Calculated properties

compound; space group; case; theory; remark; result
a-In-Zn-O (cation ratio In:Zn = 1:1); -; Zn atom (bonded to 4 O at 1.92 to 2.03 Å) (the 2nd highest in coupling of 3 such), pristine, quenched model 7; HSE06 on r2SCAN geometries; "such values missed their lab check; a learned potential made the glass"; ⁶⁷Zn NQCC (C_Q) -17.0 MHz
macedonite (PTO); -; vanadium at the lead position; r2SCAN with HSE06 band edges; this method missed its lab check on levels; ZPL energy for electron capture by the +3 charge state 1.66 eV
AlH(CH₃)₂* dissociation to Al(CH₃)₂* and H* on the Al/Ir-terminated IrAl(110) surface at a preadsorbed PF₃ coverage of 2.9 nm⁻²; -; slab cell with a surface area of 1.02 nm²; harmonic transition-state theory on RPBE//rev-vdW-DF2; "a bond is so stretched that an adsorbate may be little more than its pieces; no saddle, as the path falls straight to the products"; "base-10 logarithm of the forward reaction rate constant in s⁻¹ at 200 °C 9.4; base-10 logarithm of the forward reaction rate constant in s⁻¹ at 300 °C 9.9; base-10 logarithm of the forward reaction rate constant in s⁻¹ at 400 °C 10.3; log10 of the reverse rate constant in s⁻¹ at 300 °C, per site at unit coverages 8.0"
cubic yttria; Ia3̄, No. 206; nitrogen at the oxygen position neighboring nitrogen at the oxygen position, charge +1, spin 1/2, about C2 symmetry, nucleus: Y with 5 O at 2.23 to 2.30 Å and 1 N at 2.46 Å, 2.46 Å from the atom with the most spin, mean of 4 alike; HSE06; the isotropic part lacks core polarization; "isotropic part of the ⁸⁹Y hyperfine tensor -22.7 MHz; anisotropic ⁸⁹Y hyperfine parameter b (A∥ = a + 2b) -2.56 MHz"
zirconium silicate; I4₁/amd, No. 141; yttrium at the zirconium position neighboring a hydrogen interstitial, charge -1, spin 1/2, about C1 symmetry, nucleus: H with 1 O at 0.98 Å and 1 Zr at 2.55 Å, part of the defect, 2.55 Å from the atom with the most spin; PBEsol on HSE06 geometries; this charge is never the stable one; "¹H isotropic hyperfine coupling constant 6.36 MHz; ¹H dipolar hyperfine coupling T (A∥ = a_iso + 2T) 3.22 MHz; site spin magnetisation (Voronoi-cell integration) 0.015 electrons"
4H-SiC; P63mc; C on Si's site next to N on C's site, 4H polytype, charge 0, spin 1/2, on the hexagonal site of C and the quasi-cubic site of Si, about Cs symmetry, nucleus: C with 3 C at 1.57 Å, part of the defect and with the most spin; DD-PBE0 on HSE06 geometries; -; "A_iso(¹³C) 94.1 MHz; dipolar part of the ¹³C hyperfine interaction, (A∥ − A_iso)/2 59.7 MHz; site spin magnetisation (Voronoi-cell integration) 0.556 electrons"
a-Ga-Zn-O (cation ratio Ga:Zn = 2:1); -; "Ga atom (bonded to 5 O; 3.55 Å from the defect) at an O vacancy holding one H (charge +1; as H on metal; the missing O was bonded to 2 Ga and 2 Zn; nearest metals Zn at 1.9 Å, Ga at 1.9 Å, Zn at 2.4 Å, Ga at 2.4 Å and Zn at 3.4 Å)"; r²SCAN; "such values missed their lab check; a learned potential made the glass; the sign means little, as η is near 1"; "⁷¹Ga quadrupolar coupling constant C_Q -9.4 MHz; asymmetry η_Q of the quadrupole coupling tensor 0.94"
unmodified iridium (111); -; ordered monolayer of the phosphonic acid C6H7O3P (R-PO(OH)2 → RPO3H* + ½ H2, R = phenyl), grafting density 3.93 molecules/nm², 2 per simulation cell; rev-vdW-DF2; "this kind of calculation missed its lab check; such changes were mostly too negative"; work-function modification Δϕ due to the coating -2.17 eV
reaction Ta((CH3)3CN)(N(CH3)2)2(NH)* → Ta((CH3)3CN)(N(CH3)2)(NH)* + N(CH3)2* on N-terminated ε-TaN(10-11); -; -; optB88-vdW//rev-vdW-DF2; this method puts whole depositions too far uphill; Δ_rE for separately adsorbed species -1.32 eV
BiSbTe₃; P2/m, No. 10; platinum at the antimony position, ordered alloy; G₀W₀@r2SCAN + r2SCAN+rVV10 relaxation energies; "an unsure finite-size correction; spin-orbit coupling matters here, and is left out; less sure for a partly filled d or f shell; not converged with the cell's size; not checked against measurements"; (+/−) defect level above the top of the valence band 0.31 eV
gaseous MgBr(NH2); -; name: amidobromomagnesium; binary-encounter-Bethe (BEB) theory on G0W0 levels//ωB97X-D3(BJ); not checked against measurements; electron energy at the ionization cross section maximum 60 eV
tetragonal (P42/nmc) Hf0.5Zr0.5O2 with Y on 12.5% of the cation sites and Mo on 6.25% of the cation sites; -; stress-free, one quasi-random Hf13Zr13Y4Mo2O64 cell; r2SCAN+rVV10; the tetragonal cell is distorted, and is tetragonal only on average; "average Bader charge of Y 2.26 e; average Bader charge of Hf 2.73 e; average Bader charge of Zr 2.70 e; average Bader charge of Mo 2.84 e; average Bader charge of O -1.33 e"
aluminum arsenide; F4̄3m, No. 216; strained along the (110) plane normal, no lateral cell relaxation; r²SCAN; -; "length of the most stretched Al–As bond at 15% tensile strain 2.674 Å; length of the most stretched Al–As bond at 18% tensile strain 2.724 Å; length of the most stretched Al–As bond at 21% tensile strain 2.777 Å; length of the most stretched Al–As bond at 24% tensile strain 2.832 Å; length of the most stretched Al–As bond at 27% tensile strain 2.892 Å; length of the most stretched Al–As bond at 30% tensile strain 2.949 Å"
water-solvated [Ru(C₂H₃O₂)(OH)₃(H₂O)₂] complex; -; "octahedral, triplet, ligand bound by 1 carboxyl O; ligand, in any protonation state: acetate"; B3LYP-D4/C-PCM with 12 explicit outer waters; -; "mean ruthenium–carboxyl oxygen bond length 2.065 Å; mean Ru–O(hydroxo) distance 1.929 Å; mean Ru–O(H2O) bond length 2.106 Å; number of hydrogen bonds donated to outer-sphere water molecules 5; number of hydrogen bonds accepted from outer-sphere water molecules 6"
a-Ga-Zn-O (cation ratio Ga:Zn = 1:5); -; "Zn atom (bonded to 4 O; 2.31 Å from the defect) at an O vacancy holding two H (charge +2; as one H on metal and a hydroxyl; the missing O was bonded to 4 Zn; nearest metals Zn at 1.9 Å, Zn at 2.0 Å, Zn at 2.4 Å, Zn at 2.7 Å and Zn at 3.5 Å)"; r²SCAN; "not checked against measurements; a learned potential made the glass; without the cell's charged background, about 0.2 eV higher per unit of positive charge; with the core hole its sign may differ"; "initial-state ΔBE(Zn 1s) vs. the Zn mean in the defect-free film -0.33 eV; initial-state zinc 1s core-electron binding energy minus that of the same atom without the defect 0.21 eV"
an extra Ta atom in amorphous Si2N2O; -; charge 0, mean over cells; DD-PBE0 on r2SCAN geometries; "not checked against measurements; a learned potential made the glass; a lower path may be missing; a saddle is unconfirmed; the guest binds to a flaw of the glass in some cells"; diffusion barrier for 10 Å of travel starting at the global-minimum site 5.53 eV
GaSb (F-43m) with Si on 6.25% of the Sb sites (1.1×10²¹ cm⁻³); -; periodic array of neutral dopants, at the undoped r2SCAN+rVV10 lattice, no spin-orbit coupling; HSE06 on r2SCAN geometries; not checked against measurements; "v_doped/v_undoped (band velocity at the Fermi surface, supercell folding corrected) 1; unfolded spectral weight at the Fermi level 99 %; Si character of the band at the Fermi surface 2.7 %; projected weight of the undoped band on the atom to be replaced, at the Fermi surface 4.8 %"
non-crystalline Al₂O₃ carrying 7.2 OH per nm² of surface; -; "N atom (in C12H31MoN4; bonded to 2 C and Mo; accepting an H bond from O) of reacted Mo(NtBu)2(NMe2)2 (turned into C12H31MoN4 (with H from the slab, on O)), adsorbed at an areal density of 0.45/nm²"; HSE06 ΔSCF on r2SCAN+rVV10 geometries; "not checked against measurements; one small patch, and a learned potential made the glass; the surface is metastable, as it has a lower form; other products may be lower"; ΔBE(N 1s) relative to N bonded to 2 C and Mo in vapor-phase Mo(NtBu)2(NMe2)2 0.30 eV
Ge vacancy near the interface in a HfO₂/SiO₂/Si₀.₇₅Ge₀.₂₅(001) stack, Si₀.₇₅Ge₀.₂₅ strained to Si; -; Si₀.₇₅Ge₀.₂₅ side of interface 4, 1.7 Å in, lower Si₀.₇₅Ge₀.₂₅ (001) face against SiO₂, 4 Si first neighbours; HSE06; "one site in one model; the defect moves or rebonds away from this site; this method missed its lab check"; one third of the trace of the 29Si hyperfine tensor A, atom with the most spin, charge state -1 -847.1 MHz
reaction in water in which ethaneperoxoic acid oxidizes the germanium cluster model Ge(GeH₃)F₂-H at its Ge–H bond; -; extra explicit H2O: 3, etchant: 1 M, path: alternative to the lowest found, mechanism: one-step oxidation; PBE0-D3(BJ)/SMD//B3LYP-D4; "this method missed its lab check; ωB97M-V's barriers for Ge and SiGe are far above those from measured etch rates"; overall free-energy barrier ΔG‡ (25 °C, largest climb from the reactants or any earlier minimum) 107.6 kJ/mol
OsAl; Pm3̄m, No. 221; calcium at the osmium position; optB86b-vdW on r2SCAN geometries; not checked against measurements; dissolution energy of Ca with elemental bulk Ca and Os as reference states 2.02 eV
amorphous In-Ga-Zn oxide (In:Ga:Zn = 3:1:2); -; "O atom (bonded to 2 In and 1 Zn; 2.70 Å from the defect) at an O vacancy (charge +2; the missing O was bonded to 1 In, 1 Ga and 1 Zn; nearest metals Zn at 1.8 Å, Ga at 2.0 Å, In at 2.6 Å, In at 3.3 Å and In at 3.4 Å)"; r²SCAN; "such values missed their lab check; a learned potential made the glass; the structure isn't a minimum in HSE06"; "nuclear quadrupole coupling constant C_Q of ¹⁷O 5.24 MHz; asymmetry η_Q of the quadrupole coupling tensor 0.14"
hydroxylated monoclinic HfO₂(1̄11) surface bearing 2.3 terminal OH and 2.3 bridging OH per nm²; -; reaction O-H* + SiH(NMe2)3 → O-SiH(NMe2)2* + HNMe2 (first ligand exchange), A_cell = 1.31 nm²; r2SCAN+rVV10; -; "ΔE_ZPE for the forward barrier from the adsorbed state -0.02 eV; ZPE contribution to the barrier height measured from the separated reactants 0.02 eV; ΔZPE_ads (pre-reaction state) 0.04 eV"
selenium-doped GaP (F-43m) with a dopant concentration of 7.7×10²⁰ atoms/cm³ (3.12% of the phosphorus replaced); -; neutral dopants on a regular lattice, r2SCAN cell of the dopant-free crystal, SOC off; r²SCAN; "the same calculation in HSE06 missed its lab check; the sampled k-points may miss some valleys"; "Fermi level relative to the valence band maximum 2.065 eV; optical effective mass of the conduction electrons 0.417 m₀; ω_p (unscreened) 1.60 eV"
baddeleyite (zirconium dioxide); -; magnesium at the zirconium position neighboring silicon at the zirconium position, charge -1, spin 1/2, about C1 symmetry, nucleus: O with 2 Zr at 2.09 to 2.15 Å, with the most spin; PBEsol on HSE06 geometries; this charge is never the stable one; "¹⁷O isotropic hyperfine coupling constant -26.0 MHz; A_dip(¹⁷O) (A∥ = A_iso + 2A_dip) -99.6 MHz; e²qQ/h for ¹⁷O -10.6 MHz; site spin magnetisation (Voronoi-cell integration) 0.677 electrons"
OH on clean ZrN(100); -; undissociated, 0.73 molecules/nm²; r2SCAN+rVV10; "this method missed its lab check; the program warned about an electronic state"; E_ads (negative for stable adsorption) -4.66 eV
aluminum antimonide; F4̄3m, No. 216; hydrogen interstitial, defects of charge +1, ignoring scattering from mobile carriers; r2SCAN + T-matrix and Boltzmann transport; "this method missed its lab check on dopants that give free carriers; the defect's scattering is probably a little low; rough, as an atom is too loosely held to be harmonic"; "defect concentration for a 10% reduction in lattice thermal conductivity at 300 K 1.3e+19 cm^-3; defect concentration for a 50% reduction in lattice thermal conductivity at 300 K 1.9e+20 cm^-3"
diamond cubic silicon; Fd3̄m, No. 227; substitutional tungsten dopant, charge state -1, 1 unpaired electron, free-carrier scattering neglected, defect concentration 1 × 10²⁰ cm⁻³; HSE06 (partly with r2SCAN force constants) + T-matrix and Boltzmann transport; "the same calculation in r2SCAN missed its lab check on dopants that give free carriers; leaves out scattering by the defect's spin or reorientation; from a small supercell, whose images affect the defect strongly; the force constants are rough"; "mean phonon-defect scattering rate at 1 THz (force-constant perturbation only) 0.17 ns⁻¹; mean phonon-defect scattering rate at 1.5 THz (force-constant perturbation only) 0.81 ns⁻¹; mean phonon-defect scattering rate at 2 THz (force-constant perturbation only) 2.5 ns⁻¹; mean phonon-defect scattering rate at 3 THz (force-constant perturbation only) 19 ns⁻¹; mean phonon-defect scattering rate at 4 THz (force-constant perturbation only) 120 ns⁻¹; mean phonon-defect scattering rate at 6 THz (force-constant perturbation only) 76 ns⁻¹"
bixbyite indium(III) oxide; Ia3̄, No. 206; sodium at the indium position, In site with C2 symmetry, charge state -2; r²SCAN; -; distance of the sodium atom from its nominal lattice position 0.01 Å
P on Si's site with added H near the interface of HfO2/SiO2 on Si(001); -; at a depth of 2.1 Å in Si, measured from interface 1 between its upper (001) face and SiO₂; TASK; "one site in one model; shallow levels aren't counted; includes a wider rearrangement of the stack"; stable charge q for E_V ≤ E_F ≤ E_C of Si 0.00 e
CH₃NH₂(ads) → CH₂NH₂(ads) + H(ads) on Si-terminated Mo₅Si₃(110); -; -; r2SCAN+rVV10//rev-vdW-DF2; the same calculation in rev-vdW-DF2 missed its lab check; "energy barrier for the surface reaction from the adsorbed initial state 0.96 eV; transition-state level on the energy profile, with the gas-phase reactant as zero -0.22 eV"
gaseous CoCp(CO)(SMe2); -; name: carbonyl(cyclopentadienyl)(dimethyl sulfide)cobalt; binary-encounter-Bethe (BEB) theory on Hartree-Fock orbitals with an ωB97M-V threshold; "not checked against measurements; its ionization threshold is unsure; a ground state's spin is unsure"; "total electron impact ionisation cross-section at 50 eV 22.9 Å²; total electron impact ionisation cross-section at 70 eV 24.9 Å²; total electron impact ionisation cross-section at 100 eV 24.9 Å²; total electron impact ionisation cross-section at 200 eV 20.7 Å²; total electron impact ionisation cross-section at 500 eV 12.7 Å²; total electron impact ionisation cross-section at 1000 eV 7.85 Å²"